Computed values

We ran HSE06 on r2SCAN geometries on an O atom (bonded to 1 Ga and 2 Zn; 3.36 Å from the defect) at an O vacancy (charge 0; the missing O was bonded to 2 Ga and 2 Zn; nearest metals Ga at 1.5 Å, Ga at 1.6 Å, Zn at 2.5 Å, Zn at 3.3 Å and Zn at 3.6 Å) in low-density a-InGaZnO₄ (ρ = 5.24 g/cm³) (remark: such values missed their lab check; a learned potential made the glass; the sign means little, as η is near 1) and found that its C_Q(¹⁷O) is -3.51 MHz.
When a surface Si atom (bonded to 3 O, and to C of the adsorbate; 1.9 Å below the adsorbate-free surface's top heavy atom) beside reacted 3-hexyne (turned into C7H13 (with CH3 from the slab, on Si)) on amorphous SiO₂ surface at a coverage of 4.1 Si-CH₃ groups per nm² (adsorbed at a surface density of 0.69 × 10¹⁴ per cm²) is calculated with r2SCAN on r2SCAN+rVV10 geometries (remark: one small patch, and a learned potential made the glass; other products may be lower), the atoms-in-molecules (AIM) charge on Si in the ground state is 3.12 e and the final-state partial charge on Si from Bader analysis, including the charge of the core hole is 2.94 e.